Calculated properties

Compound, Space group, Case, Functional, Remark, Result
Ti-Nb compound TiNb2, Cmcm, "(001) face, thickness t = 9.5 Å", DFT-PBEsol, -, theoretical band-gap energy 0.00 eV
Mn-Zn-Ga compound Mn3Zn2Ga2, C2/m, "neutral helium interstitial, simulation box of 28 atoms", DFT-PBEsol, -, largest host-atom relaxation distance 0.577 Å
KNO2, P21/c, "(001) surface, 6.7 Å film", DFT-r2SCAN, -, surface energy σ 0.14 J m⁻²
V4Cr5, C2/m, -, vdW-DF2, -, ΔE_f -0.08 eV atom⁻¹
Y-Rh-Pd compound Y2RhPd, P4/mmm, "platinum dopant on a palladium site, 1/8 substitution", r²SCAN+rVV10, -, substitution energy -0.80 eV
Ba-Ca-Mg compound Ba6CaMg, I4/mmm, "(100) face, thickness t = 12.7 Å", DFT-PBEsol, -, surface energy σ 0.38 J m⁻²
V-Ru compound V5Ru2, C2/m, "(100) face, thickness t = 13.9 Å", BEEF-vdW, doubtful: it includes the strain energy of another functional's geometry, surface energy σ 3.15 J m⁻²
PdNi2Si3 (palladium nickel silicide), P4mm, "tin dopant on a silicon site (site 1 of 6), 1/24 substitution", DFT-r2SCAN, -, a 3.216 Å; lattice constant c 14.57 Å; mean dopant-site bond length (CN = 10) 2.694 Å; relative variation of the volume per atom 1.805 %
CsNaHgTe2, I-4m2, "(100) surface, 4.8 Å film", HISS+SOC, -, theoretical E_g (direct) 1.961 eV
Ga6P3As2Sb, Pm, "neutral fluorine interstitial, 24-atom cell, μ_i = μ_i(pure element)", DFT-PBEsol, -, ΔE_f -1.81 eV
CaSn2Te3 (calcium tin telluride), P-3m1, "(11-20) face, thickness t = 8.9 Å", DFT-PBEsol, -, surface energy σ 0.39 J m⁻²
PtZnIn, -, "(110) film, about 11 Å thick, with Ga for the outermost In", DFT (LDA), "doubtful: the k-mesh, or the interpolation on it, may be too coarse", workfunction 4.40 eV
NbPt3S8 (niobium platinum sulfide), P-3m1, -, rVV10, -, atomic volume 20.0 A^3/atom
Pt5SSe4Te5, P3m1, "phosphorus dopant on a selenium site (site 4 of 4), 1/12 substitution", optB86b-vdW, -, D(E) averaged from about 0.4 eV below to about 0.4 eV above E_F 0.375 states/eV per atom
WMoVSe6 (tungsten molybdenum vanadium selenide), -, "neutral selenium vacancy (next to 1 V and 2 W) in a sheet, simulation box of 27 atoms", DFT-PBEsol, -, D(E) averaged from about 0.4 eV below to about 0.4 eV above E_F 0.402 states/eV per atom; spin polarization near E_F -20.91 %; net spin magnetisation per cell 2.928 μB; highest spin moment of any atom 0.873 μB
Zn-Al compound Zn13Al2, R-3m, "neutral hydrogen interstitial, supercell size: 30 atoms, chemical potential limit: Al-rich", DFT-HSE06, doubtful: it includes the strain energy of another functional's geometry, ΔE_f 1.54 eV
In4AlAs5 (indium aluminum arsenide), I-4, -, N12-SX, -, theoretical E_g (direct) 0.954 eV
NbO-type tungsten mononitride, -, "neutral hydrogen interstitial, supercell size: 48 atoms, chemical potential limit: N-rich", DFT-r2SCAN, -, ΔE_f 0.54 eV
YGa2Sb, P4/mmm, "neutral Y-on-Sb antisite, 32-atom cell", DFT-r2SCAN, -, mean outward displacement of first-shell atoms from the defect site -0.004 Å; largest host-atom relaxation distance 0.196 Å
CaNi3Si2, P6/mmm, -, r²SCAN+rVV10, -, D(E) averaged from about 0.4 eV below to about 0.4 eV above E_F 0.528 states/eV per atom
WReS4, P-1, -, HSE06+D3(BJ), doubtful: it includes the strain energy of another functional's geometry, ΔE_f -0.74 eV atom⁻¹
SnIn2TeO8, Cmmm, -, r²SCAN+D3(BJ)-ATM, -, atomic volume 12.3 A^3/atom
La-Y-Hf compound LaY3Hf3, Amm2, -, PET-OMAD-S (machine-learned potential), -, bulk modulus K 47 GPa
LiFeO3 (lithium iron oxide), P1, "neutral oxygen vacancy (site 6 of 6), simulation box of 30 atoms", DFT-r2SCAN, not the ground state, mean outward displacement of first-shell atoms from the defect site 0.194 Å; largest host-atom relaxation distance 0.468 Å